First-principles data

SevenNet-l3i5 (machine-learned potential) run on Ti2RuNi2Si5 [P4mm] finished: energy relative to the P4/mmm ordering = 56.85 meV atom⁻¹
SevenNet-0 (machine-learned potential) run on VWO5 [C2/c] finished: volume per atom = 15.5 Å³/atom